Crystal & System & Method & Remark & Electric quadrupole interaction constant C_Q(⁶⁷Zn) [MHz] \\
\hline
InGaZnO$_{4}$ in the amorphous state & Zn atom (bonded to 5 O; 3.91 Å from the defect) at an O vacancy holding two H (charge 0; as two H on metals; the missing O was bonded to 3 In and 1 Ga; nearest metals Ga at 1.7 Å, In at 2.1 Å, In at 2.3 Å, In at 2.6 Å and Zn at 3.4 Å) & HSE06 on r2SCAN geometries & such values missed their lab check; a learned potential made the glass & 13.4 \\